one additional H atom incorporated in an amorphous Ti₄₂C₁₇N₄₁ matrix, in one cell, at the highest saddle of the easiest endless path, with nearby atoms C 1.11, Ti 1.81, C 1.85 Å away, without zero-point energy
functional: PBEsol on rescaled r2SCAN geometries
remark: not checked against measurements; for H in metallic glasses such barriers are mostly above the measured ones; a learned potential made the glass
activation energy for permeation per atom relative to H₂ gas: 0.80 eV
E_a for diffusion: 1.56 eV

an extra S atom in amorphous MoN, in one cell, at the highest saddle of the easiest endless path, with nearby atoms N 1.91, Mo 2.31, Mo 2.33, Mo 2.33, Mo 2.61, Mo 2.90 Å away, without zero-point energy
functional: RPBE on rescaled r2SCAN geometries
remark: not checked against measurements; for H in metallic glasses such barriers are mostly above the measured ones; a learned potential made the glass
activation energy of permeability (per atom, from triplet-state S₂ gas): 2.54 eV

one additional B atom incorporated in an amorphous Al₆₀Ti₄₀ matrix, in one cell, at the highest saddle of the easiest endless path, with nearby atoms Al 2.13, Al 2.18, Ti 2.23, Ti 2.46, Ti 2.55, Ti 2.58 Å away, without zero-point energy
functional: PBEsol on rescaled r2SCAN geometries
remark: not checked against measurements; a learned potential made the glass
E_perm per atom vs. α-rhombohedral B: 1.29 eV

one additional B atom incorporated in an amorphous Ta₄N₅ matrix, zero-point energy omitted, average of the model structures
functional: r2SCAN
remark: not checked against measurements; the chain of hops may not join up in DFT; for H in metallic glasses such barriers are mostly above the measured ones; a learned potential made the glass
E_perm per atom vs. α-rhombohedral B: 2.52 eV

one additional Ar atom incorporated in an amorphous Ru₅₀Ta₅₀ matrix, zero-point energy omitted, average of the model structures
functional: RPBE on rescaled r2SCAN geometries
remark: not checked against measurements; the chain of hops may not join up in DFT; for H in metallic glasses such barriers are mostly above the measured ones; a learned potential made the glass
E_P per atom, from Ar gas: 9.04 eV

one additional C atom incorporated in an amorphous TiN matrix, zero-point energy omitted, average of the model structures
functional: r2SCAN
remark: not checked against measurements; leaves out a cell with no converged saddle; for H in metallic glasses such barriers are mostly above the measured ones; a learned potential made the glass
E_P per atom, from diamond: 3.28 eV

one additional He atom incorporated in an amorphous W₂N matrix, one amorphous cell, bottleneck saddle of the minimum-barrier percolation path, W 1.74 Å, N 1.86 Å, N 1.98 Å nearby, zero-point energy excluded
functional: PBEsol on rescaled r2SCAN geometries
remark: not checked against measurements; for H in metallic glasses such barriers are mostly above the measured ones; a learned potential made the glass
E_P per atom, from He gas: 4.33 eV
E_a for diffusion: 3.53 eV

one additional N atom incorporated in an amorphous W₆₄B₂₀N₁₆ matrix, one amorphous cell, bottleneck saddle of the minimum-barrier percolation path, B 1.41 Å, W 2.02 Å, W 2.06 Å nearby, zero-point energy excluded
functional: r2SCAN
remark: not checked against measurements; exchange with the host's own atoms wasn't searched, and may be easier; for H in metallic glasses such barriers are mostly above the measured ones; a learned potential made the glass
activation energy for permeation per atom relative to N₂ gas: 1.24 eV

one additional F atom incorporated in an amorphous Ta₅₀Si₂₀N₃₀ matrix, single model, transition state limiting the easiest long-range path, neighbours Ta (2.02 Å), Ta (2.27 Å), N (2.36 Å), ZPE not included
functional: RPBE on rescaled r2SCAN geometries
remark: not checked against measurements; for H in metallic glasses such barriers are mostly above the measured ones; a learned potential made the glass
activation energy for permeation per atom relative to F₂ gas: -0.19 eV

one additional B atom incorporated in an amorphous TiN matrix, zero-point energy omitted, average of the model structures
functional: r2SCAN
remark: not checked against measurements; an unconverged hop may be higher; for H in metallic glasses such barriers are mostly above the measured ones; a learned potential made the glass
E_perm per atom vs. α-rhombohedral B: 2.35 eV

one additional S atom incorporated in an amorphous TiSi matrix, in one cell, at the highest saddle of the easiest endless path, with nearby atoms Ti 2.26, Si 2.29, Ti 2.33, Ti 2.39, Ti 2.51, Ti 2.83 Å away, without zero-point energy
functional: RPBE on rescaled r2SCAN geometries
remark: not checked against measurements; for H in metallic glasses such barriers are mostly above the measured ones; a learned potential made the glass
activation energy of permeability (per atom, from triplet-state S₂ gas): 0.66 eV